Al7Mn8As (Fd-3m), distant pair by HISS -> density of states within about 0.4 eV of the Fermi level 0.343 states/eV per atom, spin polarisation near the Fermi level -50.11 %, net spin moment of the cell 58.86 μB, largest spin moment on one atom 3.989 μB
SrNi2Al9 (P6/mmm) by rSCAN -> density of states within about 0.4 eV of the Fermi level 0.303 states/eV per atom
Ga5Cu2Ba (Immm), nickel-for-copper substitution, substitution level 1/8 by optPBE-vdW -> density of states within about 0.4 eV of the Fermi level 0.339 states/eV per atom
Y6As2PS3 (P-1), C substituting for S (site 2 of 2), 1 in 9 by HISS -> density of states within about 0.4 eV of the Fermi level 0.226 states/eV per atom
MoCs2Br6 (Fm-3m), neutral bromine vacancy, calculated in a cell of 36 atoms by r²SCAN -> density of states within about 0.4 eV of the Fermi level 0.343 states/eV per atom, spin polarisation near the Fermi level 99.98 %, net spin moment of the cell 9 μB, largest spin moment on one atom 1.948 μB
PdTiSi (P-62m), manganese-for-titanium substitution, substitution level 1/9 by r2SCAN+rVV10 -> density of states within about 0.4 eV of the Fermi level 0.574 states/eV per atom, spin polarisation near the Fermi level 2.87 %, net spin moment of the cell 2.708 μB, largest spin moment on one atom 3.931 μB
HfTiGe (P31m), Ta substituting for Hf, 1 in 9 by r2SCAN+SOC -> density of states within about 0.4 eV of the Fermi level 0.511 states/eV per atom
Ni4Co2FeMn (C2/m), titanium-for-manganese substitution, substitution level 1/4 by r²SCAN (remark: doubtful) -> density of states within about 0.4 eV of the Fermi level 0.670 states/eV per atom, spin polarisation near the Fermi level -48.09 %, net spin moment of the cell 43.55 μB, largest spin moment on one atom 3.425 μB
FeV3Hf2 (R-3m), scandium-for-hafnium substitution, substitution level 1/8 by optB88-vdW -> density of states within about 0.4 eV of the Fermi level 1.123 states/eV per atom
MoV2 (Fd-3m) by rSCAN -> density of states within about 0.4 eV of the Fermi level 0.753 states/eV per atom
In3Se2 (Fdd2) by HSE06 -> density of states within about 0.4 eV of the Fermi level 0.175 states/eV per atom
anti-CdI2-type dititanium monoxide (P-3m1) by PBEsol -> density of states within about 0.4 eV of the Fermi level 0.429 states/eV per atom
TaNbCN (P3m1), neutral Ta vacancy (next to 3 C and 3 N), 48-atom cell by SCAN+rVV10 -> density of states within about 0.4 eV of the Fermi level 0.347 states/eV per atom
NiCo2FeSe6 (R3), neutral native selenium interstitial, calculated in a cell of 30 atoms by PBEsol -> density of states within about 0.4 eV of the Fermi level 0.677 states/eV per atom
BiPd8Sr4Sb3 (Fmm2) by HSE06 -> density of states within about 0.4 eV of the Fermi level 0.332 states/eV per atom
Zn2NiRh4Hf (P4/mmm), neutral nickel-on-hafnium antisite, calculated in a cell of 32 atoms by r²SCAN -> density of states within about 0.4 eV of the Fermi level 0.487 states/eV per atom, spin polarisation near the Fermi level -23.92 %, net spin moment of the cell 10.72 μB, largest spin moment on one atom 1.156 μB
CuAgLaGe2 (I-4m2) by HISS -> density of states within about 0.4 eV of the Fermi level 0.209 states/eV per atom
V5B6 (Cmmm), manganese-for-vanadium substitution (site 2 of 3), substitution level 1/20 by r²SCAN -> density of states within about 0.4 eV of the Fermi level 0.362 states/eV per atom, spin polarisation near the Fermi level 4.42 %, net spin moment of the cell 2.571 μB, largest spin moment on one atom 2.394 μB
Mo6Ta5Zr (Immm) by r²SCAN -> density of states within about 0.4 eV of the Fermi level 0.890 states/eV per atom
Cr2B (dichromium boride) (I4/mcm), copper-for-chromium substitution, substitution level 1/16 by HSE06 -> density of states within about 0.4 eV of the Fermi level 0.430 states/eV per atom
Ta2Ba3LiO9 (P-3m1), neutral boron at an interstitial site, calculated in a cell of 30 atoms by AM05 -> density of states within about 0.4 eV of the Fermi level 0.136 states/eV per atom
Ga5ZnY (P4/mmm) by LDA -> density of states within about 0.4 eV of the Fermi level 0.348 states/eV per atom
SnW2TaS8 (Imm2) by LDA -> density of states within about 0.4 eV of the Fermi level 0.242 states/eV per atom
La8As3PSe4 (R-3m), neutral hydrogen at an interstitial site, calculated in a cell of 32 atoms by HSEsol -> density of states within about 0.4 eV of the Fermi level 0.308 states/eV per atom